Calculated properties

Compound & System & Method & Remark & Fermi level, counted upwards from the conduction band minimum, at which the ion takes two electrons and parts into a neutral O vacancy and a distant ion (charge +1) [eV] \\
\hline
F on O's site in amorphous InGaZnO4 of low density (5.53 g/cm³) & at an O site originally bonded to Zn at 1.96 Å, In at 2.05 Å, In at 2.07 Å & DD-PBE0 & a learned potential made the glass; not checked against measurements; one site in one model & -0.16 \\
F_O in amorphous In-Zn oxide (In:Zn = 2:1) & O site with Zn–O = 1.90 Å and In–O = 2.05, 2.08 Å before defect formation & HSE06 (relaxed in HSE06) & a learned potential made the glass; not checked against measurements; one site in one model; includes a lasting rearrangement of the glass & 0.63 \\
Cl on O's site in amorphous Ga-Zn oxide (Ga:Zn = 2:1) & mean over sites & DD-PBE0 & a learned potential made the glass; not checked against measurements & -0.48 \\